Calculations on Ga4ZnSr5 in P4/mmm with r2SCAN yield a nearest-neighbour bond length d(Sr–Ga) of 3.35 Å and a nearest-neighbour bond length d(Sr–Zn) of 3.38 Å.
Calculations on Re2RbO4F7 in P2/c with r²SCAN+rVV10 yield a nearest-neighbour bond length d(Re–O) of 1.68 Å, a nearest-neighbour bond length d(Re–F) of 1.86 Å and a nearest-neighbour bond length d(Rb–F) of 2.84 Å.